Calculated properties

## otherwise unpassivated InAs(110) surface, reaction H2(g) + Cl* → H* + HCl(g) (exchange with a surface group; the molecule's H atom bonds to the surface group's Cl atom, and the rest of the molecule stays on the surface) at a surface In atom, neighbouring As capped by H, 1.57 nm² simulation cell
r2SCAN+rVV10 results
d(H–Cl) at the TS (bond formed): 1.65 Å
d(H–H) at the TS (bond cleaved): 0.92 Å
d(In–Cl) at the TS (bond cleaved): 3.34 Å
lower limit of the transition-state imaginary frequency: 415 cm^-1